Zn at the Σ27 (115)[1-10] symmetric tilt grain boundary in fcc Cu (substituting on the most open Cu site, one solute atom per 1.00 nm²) was studied in r²SCAN (remark: this method missed its lab check), where its ΔE_seg (bulk Cu substitutional reference, negative = exothermic segregation) equals -0.10 eV.